Simulation summary

rev-vdW-DF2 predicts that a nanosheet of Ag2TeCl6 in R-3, No. 148 (N = 2 layers) has a ⟨dNN⟩ of 2.545 Å, a thickness between the outermost atoms of 8.862 Å and an average interlayer distance d of 5.571 Å.